Simulation summary

formula  symmetry  system  theory  remark  result
Al₃In₂N₈Y₃  Cm  -0.8% equibiaxial strain in (001)  SevenNet-0 (machine-learned potential)  -  strain energy E_s -0.725 meV per atom; mean in-plane stress (negative in compression) -1.472 GPa
wurtzite indium nitride  -  [0001]–[11̄00] shear strain: +3.6%  GFN1-xTB (tight binding)  -  strain energy E_s 1.620 meV per atom; shearing stress 0.824 GPa
AgCu₄NiSn₂  Amm2  ε_biax = +1% in the (100) plane, all other strains zero  DFT (PBEsol)  doubtful  strain energy E_s 2.134 meV per atom
C14 YOs2  P63/mmc  -1.5% biaxial strain in the (0001) plane  DFT (r2SCAN)  doubtful  strain energy E_s 8.752 meV per atom
beta-silicon nitride  -  +1% equibiaxial strain in (101̄0)  PET-MAD-S 1.6 (machine-learned potential)  -  strain energy E_s 2.986 meV per atom; mean in-plane stress (negative in compression) 4.531 GPa
N₂NaNb  R3̄m  +1% equibiaxial strain in (0001)  DFT (PBEsol)  -  strain energy E_s 3.287 meV per atom; mean in-plane stress (negative in compression) 4.617 GPa
Hg₂S₃SeZn₂  Pmm2  under uniaxial strain of +1.6% in the [100] direction  SevenNet-l3i5+D3(BJ) (machine-learned potential)  -  strain energy E_s 0.914 meV per atom; σ (uniaxial, tension positive) 0.775 GPa
Cd₅O₆Zn  P3̄m1  ε_biax = +4.5% in the (0001) plane, all other strains zero  PBEsol+D3  -  strain energy E_s 45.86 meV per atom; mean in-plane stress (negative in compression) 12.30 GPa
SiGe  R-3m  -1% biaxial strain in the (11-20) plane  GFN1-xTB (tight binding)  -  strain energy E_s 2.192 meV per atom; mean in-plane stress (negative in compression) -1.517 GPa
Ga3AlP2As2  Amm2  +2.4% uniaxial strain along [010], other dimensions held  DFT (PBE)  -  strain energy E_s 4.875 meV per atom; σ (uniaxial, tension positive) 3.100 GPa
ordered Mn₃Sn₀.₅Ge₀.₅  P4/mmm  under uniaxial strain of +0.5% in the [100] direction  SevenNet-l3i5 (machine-learned potential)  not the ground state  strain energy E_s 0.154 meV per atom; σ (uniaxial, tension positive) 0.720 GPa
Li7Ag2N3  R-3m  +3.6% shear strain between [1-100] and [0001]  DFT (PBE)  -  strain energy E_s 1.093 meV per atom; shearing stress 0.822 GPa
Mo₂W  C2/m  [010]–[001] shear strain: +3.6%  PET-MAD-S 1.6 (machine-learned potential)  -  strain energy E_s 6.758 meV per atom; shearing stress 3.802 GPa
wurtzite cadmium oxide  P6₃mc  +3% equibiaxial strain in (112̄0)  DFT (PBE)  -  strain energy E_s 8.697 meV per atom; mean in-plane stress (negative in compression) 2.997 GPa
FeNi₆Pt  Fm3̄m  ε_biax = +2% in the (111) plane, all other strains zero  MACE-MPA-0 (machine-learned potential)  -  strain energy E_s 13.94 meV per atom; mean in-plane stress (negative in compression) 8.923 GPa
AgPb₃  I4/mmm  ε_biax = +1.5% in the (100) plane, all other strains zero  PET-OMat-S (machine-learned potential)  -  strain energy E_s 3.318 meV per atom; mean in-plane stress (negative in compression) 1.214 GPa
Mn₅Pt₂Re  Amm2  under uniaxial strain of -0.8% in the [001] direction  MACE-MPA-0 (machine-learned potential)  -  strain energy E_s 0.545 meV per atom; σ (uniaxial, tension positive) -1.621 GPa
Al₂GaInO₆  R3  ε_biax = -3% in the (101̄0) plane, all other strains zero  DFT (PBE)  -  strain energy E_s 28.05 meV per atom; mean in-plane stress (negative in compression) -15.28 GPa
Li4AlTaO6  Amm2  +1.5% biaxial strain in the (100) plane  PET-MAD-S 1.6 (machine-learned potential)  -  strain energy E_s 1.890 meV per atom; mean in-plane stress (negative in compression) 1.877 GPa
high quartz (silica)  -  -3% equibiaxial strain in (112̄0)  BKS (force field)  -  strain energy E_s 17.50 meV per atom; mean in-plane stress (negative in compression) -6.628 GPa
calcite lutetium borate  -  ε_biax = +2% in the (0001) plane, all other strains zero  CHGNet 0.3.0 (machine-learned potential)  -  strain energy E_s 10.94 meV per atom; mean in-plane stress (negative in compression) 7.266 GPa
SnCl4  P2/c  +2.4% biaxial strain in the (001) plane  PBE+D3(BJ)  -  strain energy E_s 1.111 meV per atom; mean in-plane stress (negative in compression) 0.376 GPa
ordered SnS₁.₅Se₀.₅  Pmc2₁  under uniaxial strain of -2% in the [010] direction  PBE+D3(BJ)  -  strain energy E_s 3.297 meV per atom; σ (uniaxial, tension positive) -2.223 GPa
ordered GeS₀.₂₅Se₁.₇₅  C2  +1.5% equibiaxial strain in (010)  DFT (PBE)  -  strain energy E_s 1.657 meV per atom; mean in-plane stress (negative in compression) 0.592 GPa
Al₂GaInP₄  R3m  under uniaxial strain of -1.5% in the [0001] direction  GFN1-xTB (tight binding)  -  strain energy E_s 1.809 meV per atom; σ (uniaxial, tension positive) -1.709 GPa
AsCd₂Cl  R3m  ε_biax = +2.4% in the (0001) plane, all other strains zero  CHGNet 0.3.0+D3(BJ) (machine-learned potential)  doubtful: it relaxed to a cell whose proportions differ from the given one's by over 8%  strain energy E_s 8.558 meV per atom; mean in-plane stress (negative in compression) 1.930 GPa
perovskite-type Mn4C  Pm-3m  -3% biaxial strain in the (111) plane  SevenNet-l3i5 (machine-learned potential)  -  strain energy E_s 9.644 meV per atom; mean in-plane stress (negative in compression) -5.463 GPa
chalcopyrite AgGaS2  I-42d  +1% biaxial strain in the (001) plane  PBE+D3  -  strain energy E_s 0.718 meV per atom; mean in-plane stress (negative in compression) 0.581 GPa
Al₂LaO₆Y  I4̄2m  -3.6% equibiaxial strain in (001)  MACE-MPA-0 (machine-learned potential)  -  strain energy E_s 31.49 meV per atom; mean in-plane stress (negative in compression) -13.85 GPa
GaTe (gallium telluride)  -  atomically thin sheet, under an in-plane biaxial strain of +2%  DFT (PBEsol)  -  strain energy E_s 5.923 meV per atom; average in-plane stress σ_2D (+ tensile, − compressive) 1.385 N/m
CN₄Ti₅  R3̄m  -3% equibiaxial strain in (112̄0)  PET-OMat-S (machine-learned potential)  -  strain energy E_s 31.38 meV per atom; mean in-plane stress (negative in compression) -18.09 GPa
Ge2Si3  Cm  -1% biaxial strain in the (010) plane  GFN1-xTB (tight binding)  -  strain energy E_s 2.202 meV per atom; mean in-plane stress (negative in compression) -1.564 GPa